{"compound": "the reaction Ti(CH3)Cl3* + Al* → Ti(CH3)Cl2* + AlCl* on Al-terminated Al3Ti(110) precovered with 17.1 Al per nm²", "system": "1.4 nm² cell", "method": "rev-vdW-DF2", "remark": "this method missed its lab check on clean surfaces' barriers; the surface itself rearranges; the layer rearranges into a higher form than its reference, and a lower one may exist; the program warned about an electronic state; the barrier may be too low, as DFT didn't follow the whole path; DFT didn't follow the whole path", "activation barrier from the separately adsorbed reactants [eV]": 0.11}